Calculated properties

formula; space group; case; theory; result
Ir₂Ga₅; #15; uniaxial strain ∥ [010]: -1%; PBEsol; "density of states within about 0.4 eV of the Fermi level 0.193 states/eV per atom; energy relative to the unstrained cell 0.905 meV/atom; uniaxial stress, positive in tension -1.797 GPa"
FeRh₂S₄; #2; in the FeRh₂Se₄ lattice; LDA; "density of states within about 0.4 eV of the Fermi level 0.599 states/eV per atom; largest spin moment on one atom 2.897 μB"